DFT results

| crystal | symmetry | case | functional | result | lab value |
|---|---|---|---|---|---|
| trigonal TaNbCN | P31m | - | GGA-PBEsol | energy of formation -0.83 eV/atom | - |
| monoclinic Cd$_2$SSe | Cm | - | r²SCAN | energy relative to the Cm order with 44% unlike pairs 1.329 meV/atom | - |
| geikielite (MgTiO$_3$) | - | - | r2SCANh | calculated smallest direct gap 4.926 eV | band gap 3.7 eV (298 K) |
| tetragonal ScAg$_2$ | I4/mmm | +0.5% [110] uniaxial strain | GGA-PBE | lowest optical phonon at the zone centre (negative if imaginary) 116.6 cm⁻¹ | - |